formula, symmetry, system, functional, result
C1 Nb2, Pnnm, -, rSCAN, density of electronic states g(E) within roughly 0.2 eV on either side of the Fermi level 0.393 states/eV per atom
C4 Ta1 Zr3, Pm-3m, -, r2SCAN+SOC, density of electronic states g(E) within roughly 0.2 eV on either side of the Fermi level 0.194 states/eV per atom
H1 K1 O2 Se1, P2_1/m, lattice parameters set to KSeO2F values, DFT (PBEsol), ⟨dNN⟩ 1.866 angstrom; mean first-shell distance at the H site 1.554 angstrom
Cs1 H2 K1 S2, Pm, biaxially strained by -2% in the (100) plane, DFT (r2SCAN), longest S–neighbour distance in the first coordination sphere 1.345 angstrom
C1 Ga1 Nb1 Ti1, P-6m2, -, MS2, enthalpy of formation -0.7 eV atom⁻¹
Al2 B3 N5, R3m, biaxially strained by -0.75% in the (0001) plane, DFT-LDA, calculated band gap 2.4 eV
Cs2 Ge1 S3, C2/m, -, DFT (PBEsol), low-frequency dielectric constant 9
Nb1 Ni2, Immm, -, vdW-DF-C09, density of electronic states g(E) within roughly 0.2 eV on either side of the Fermi level 0.732 states/eV per atom; avg. Fermi velocity vF 3.926 10⁵ m/s